First-principles data

monoclinic GeSn$_2$Si$_3$N$_8$ (space group Pm) by DFT (PBEsol) => mean electronic dielectric constant ε$_∞$ 5.154, directionally averaged long-wavelength refractive index 2.270
tetragonal CsCaBrCl$_2$ (space group P4/mmm) by DFT (PBE) => mean electronic dielectric constant ε$_∞$ 2.793, directionally averaged long-wavelength refractive index 1.671, n$_e$ − n$_o$ 0.013
rhombohedral Mg$_3$ZnSnSiO$_8$ (space group R3m) by r2SCAN+D3(BJ)-ATM => mean electronic dielectric constant ε$_∞$ 3.391, directionally averaged long-wavelength refractive index 1.841, n$_e$ − n$_o$ -0.028
monoclinic Li$_2$Nb$_2$N$_3$F$_3$ (space group C2) by DFT (PBEsol) => mean electronic dielectric constant ε$_∞$ 7.647, directionally averaged long-wavelength refractive index 2.765
rhombohedral ScInO$_3$ (space group R3c) by r2SCAN meta-GGA => mean electronic dielectric constant ε$_∞$ 4.356, directionally averaged long-wavelength refractive index 2.087, n$_e$ − n$_o$ -0.062
trigonal Sb$_2$Cl$_3$I$_3$ (space group P31m) by PBE+D3(BJ) => mean electronic dielectric constant ε$_∞$ 5.810, directionally averaged long-wavelength refractive index 2.410, n$_e$ − n$_o$ -0.469
B3P2N (space group Cmc21) by DFT (PBEsol) => mean electronic dielectric constant ε$_∞$ 8.654, directionally averaged long-wavelength refractive index 2.942
tetragonal HfZr$_2$N$_4$ (space group I$\bar{4}$2d) by DFT (PBEsol) => mean electronic dielectric constant ε$_∞$ 7.137, directionally averaged long-wavelength refractive index 2.671